Computed values

bare Mo(110), surface Mo atom (bonded to 10 Mo, and to S of the adsorbate; 0.1 Å above the adsorbate-free surface's top heavy atom; one of 2 alike) beside intact adsorbed H2S, coverage 0.89 per nm² | r2SCAN+rVV10 (remark: at best metastable, as a reacted form is lower) | minimum Mo–Mo bond length: 2.68 angstrom | maximum Mo–Mo bond length: 3.16 angstrom | r(Mo_surf–S_ads): 2.45 angstrom